Within DFT-r2SCAN, Ca2Ni3PtAs4 (P-4m2) is found to have an interband ε2 (3 eV) of 8.5 and an interband ε2 (5 eV) of 7.3.
Within DFT-r2SCAN, Ru2ZrIn (P4/mmm, tetragonal) is found to have an interband ε2 (0.5 eV) of 34, an interband ε2 (0.75 eV) of 18, an interband ε2 (1 eV) of 9.7, an interband ε2 (1.25 eV) of 12, an interband ε2 (1.5 eV) of 12 and an interband ε2 (2 eV) of 18.
BaMg3Rh2 (Cmcm, orthorhombic) was studied in DFT-r2SCAN, where its interband ε2 (0.5 eV) equals 66, its interband ε2 (0.75 eV) equals 39, its interband ε2 (1 eV) equals 29, its interband ε2 (1.25 eV) equals 26, its interband ε2 (1.5 eV) equals 20 and its interband ε2 (2 eV) equals 18.
Within r²SCAN+rVV10, rock-salt EuS (Fm-3m) is found to have an interband ε2 (0.5 eV) of 11, an interband ε2 (0.75 eV) of 16, an interband ε2 (1 eV) of 9.9, an interband ε2 (1.25 eV) of 6.3, an interband ε2 (1.5 eV) of 4.6 and an interband ε2 (2 eV) of 2.5.
MoRh2Ir (Ama2, orthorhombic) was studied in DFT-r2SCAN, where its interband ε2 (3 eV) equals 39 and its interband ε2 (5 eV) equals 9.4.
LaAu2 (P6/mmm, hexagonal) was studied in DFT-r2SCAN, where its interband ε2 (3 eV) equals 4.0 and its interband ε2 (5 eV) equals 6.7.
Within DFT-r2SCAN, Zr5Ge2Si2 (Cmce) is found to have an interband ε2 (0.5 eV) of 55, an interband ε2 (0.75 eV) of 31, an interband ε2 (1 eV) of 29, an interband ε2 (1.25 eV) of 26, an interband ε2 (1.5 eV) of 22 and an interband ε2 (2 eV) of 17.
Within DFT-r2SCAN, Mo3Zn2N (P4132) is found to have an interband ε2 (0.5 eV) of 91, an interband ε2 (0.75 eV) of 92, an interband ε2 (1 eV) of 58, an interband ε2 (1.25 eV) of 39, an interband ε2 (1.5 eV) of 25 and an interband ε2 (2 eV) of 23.
MgAu4Zn2Sn (R-3m) was studied in DFT-r2SCAN, where its interband ε2 (0.5 eV) equals 98, its interband ε2 (0.75 eV) equals 62, its interband ε2 (1 eV) equals 53, its interband ε2 (1.25 eV) equals 31, its interband ε2 (1.5 eV) equals 22 and its interband ε2 (2 eV) equals 13.
DyCoIn5 (P4/mmm, tetragonal) was studied in DFT-r2SCAN, where its interband ε2 (0.5 eV) equals 37, its interband ε2 (0.75 eV) equals 35, its interband ε2 (1 eV) equals 29, its interband ε2 (1.25 eV) equals 26, its interband ε2 (1.5 eV) equals 26 and its interband ε2 (2 eV) equals 37.
Within DFT-r2SCAN, LaScMg4 (F-43m, cubic) is found to have an interband ε2 (3 eV) of 8.2 and an interband ε2 (5 eV) of 5.5.
delafossite platinum cobalt oxide was studied in r²SCAN+U, where its interband ε2 (3 eV) equals 14 and its interband ε2 (5 eV) equals 3.7.
La5PdAg2 (Pbam, orthorhombic) was studied in DFT-r2SCAN, where its interband ε2 (0.5 eV) equals 76, its interband ε2 (0.75 eV) equals 57, its interband ε2 (1 eV) equals 45, its interband ε2 (1.25 eV) equals 34, its interband ε2 (1.5 eV) equals 26 and its interband ε2 (2 eV) equals 17.
Within DFT-r2SCAN, CoInSb (F-43m) is found to have an interband ε2 (0.5 eV) of 62, an interband ε2 (0.75 eV) of 35, an interband ε2 (1 eV) of 27, an interband ε2 (1.25 eV) of 20, an interband ε2 (1.5 eV) of 17 and an interband ε2 (2 eV) of 25.
Within DFT-r2SCAN, ordered CaGa0.5Al0.5 (Cmcm, orthorhombic) is found to have an interband ε2 (0.5 eV) of 40, an interband ε2 (0.75 eV) of 22, an interband ε2 (1 eV) of 14, an interband ε2 (1.25 eV) of 27, an interband ε2 (1.5 eV) of 29 and an interband ε2 (2 eV) of 13.
Within DFT-r2SCAN, ordered Hf2Se2.5S0.5 (C2/m, monoclinic) is found to have an interband ε2 (3 eV) of 8.7 and an interband ε2 (5 eV) of 8.0.
Sr2Pt4InAs3 (P-4m2, tetragonal) was studied in DFT-r2SCAN, where its interband ε2 (3 eV) equals 7.3 and its interband ε2 (5 eV) equals 6.2.
Within DFT-r2SCAN, MgZrBi (P4/nmm, tetragonal) is found to have an interband ε2 (0.5 eV) of 2.1, an interband ε2 (0.75 eV) of 2.7, an interband ε2 (1 eV) of 4.5, an interband ε2 (1.25 eV) of 4.6, an interband ε2 (1.5 eV) of 6.6 and an interband ε2 (2 eV) of 18.
Within DFT-r2SCAN, Sr2ZnGa3 (Fmmm, orthorhombic) is found to have an interband ε2 (3 eV) of 11 and an interband ε2 (5 eV) of 6.0.
Cu5Au6Ga (P2/m, monoclinic) was studied in DFT-r2SCAN, where its interband ε2 (0.5 eV) equals 76, its interband ε2 (0.75 eV) equals 50, its interband ε2 (1 eV) equals 22, its interband ε2 (1.25 eV) equals 11, its interband ε2 (1.5 eV) equals 6.4 and its interband ε2 (2 eV) equals 6.7.
Within DFT-r2SCAN, Ti2MoSn (P4/mmm, tetragonal) is found to have an interband ε2 (0.5 eV) of 38, an interband ε2 (0.75 eV) of 32, an interband ε2 (1 eV) of 29, an interband ε2 (1.25 eV) of 26, an interband ε2 (1.5 eV) of 27 and an interband ε2 (2 eV) of 32.
MgVRh (I4/mmm) was studied in DFT-r2SCAN, where its interband ε2 (0.5 eV) equals 30, its interband ε2 (0.75 eV) equals 34, its interband ε2 (1 eV) equals 41, its interband ε2 (1.25 eV) equals 47, its interband ε2 (1.5 eV) equals 44 and its interband ε2 (2 eV) equals 31.
LaNi4Pd (Cmmm, orthorhombic) was studied in DFT-r2SCAN, where its interband ε2 (0.5 eV) equals 56, its interband ε2 (0.75 eV) equals 43, its interband ε2 (1 eV) equals 39, its interband ε2 (1.25 eV) equals 34, its interband ε2 (1.5 eV) equals 29 and its interband ε2 (2 eV) equals 22.
Within DFT-r2SCAN, LaNiRuP2 (I-4m2, tetragonal) is found to have an interband ε2 (3 eV) of 12 and an interband ε2 (5 eV) of 9.3.
Within DFT-r2SCAN, Mg2Ni2PtZn5 (P4/mbm, tetragonal) is found to have an interband ε2 (3 eV) of 12 and an interband ε2 (5 eV) of 5.8.
La2Zn2Ga (C2/m, monoclinic) was studied in DFT-r2SCAN, where its interband ε2 (3 eV) equals 11 and its interband ε2 (5 eV) equals 7.3.
Within DFT-r2SCAN, NbVCr (Imma, orthorhombic) is found to have an interband ε2 (0.5 eV) of 24, an interband ε2 (0.75 eV) of 30, an interband ε2 (1 eV) of 44, an interband ε2 (1.25 eV) of 44, an interband ε2 (1.5 eV) of 42 and an interband ε2 (2 eV) of 40.
Within DFT-r2SCAN, YRh4In3 (R-3m, rhombohedral) is found to have an interband ε2 (3 eV) of 12 and an interband ε2 (5 eV) of 7.6.
Mg6Zn2In (Immm, orthorhombic) was studied in DFT-r2SCAN, where its interband ε2 (0.5 eV) equals 140, its interband ε2 (0.75 eV) equals 95, its interband ε2 (1 eV) equals 68, its interband ε2 (1.25 eV) equals 49, its interband ε2 (1.5 eV) equals 39 and its interband ε2 (2 eV) equals 17.
Sr3Pt2Sb3 (Cmcm, orthorhombic) was studied in r²SCAN+rVV10, where its interband ε2 (3 eV) equals 12 and its interband ε2 (5 eV) equals 7.4.
Within DFT-r2SCAN, La2Pt4AgGe3 (P-4m2, tetragonal) is found to have an interband ε2 (0.5 eV) of 58, an interband ε2 (0.75 eV) of 42, an interband ε2 (1 eV) of 28, an interband ε2 (1.25 eV) of 20, an interband ε2 (1.5 eV) of 17 and an interband ε2 (2 eV) of 13.
Within DFT-r2SCAN, MgTiNiPt (F-43m, cubic) is found to have an interband ε2 (0.5 eV) of 159, an interband ε2 (0.75 eV) of 97, an interband ε2 (1 eV) of 35, an interband ε2 (1.25 eV) of 23, an interband ε2 (1.5 eV) of 21 and an interband ε2 (2 eV) of 19.